DFT results

compound	case	functional	remark	²H C_Q [MHz]	asymmetry η_Q of the quadrupole coupling tensor
glassy InGaZnO₄	H atom (of a hydroxyl; nearest O at 0.995 and 1.73 Å; its O has Ga at 1.87 Å (which has 5 O), In at 2.09 Å (6 O)) at an O vacancy holding two H (charge +2; as one H on metal and a hydroxyl; the missing O was bonded to 2 In, 1 Ga and 1 Zn; nearest metals In at 2.0 Å, Zn at 2.1 Å, Ga at 2.3 Å, In at 2.8 Å and Zn at 3.2 Å)	r²SCAN	such values missed their lab check, which had only other elements; a learned potential made the glass	0.203	0.12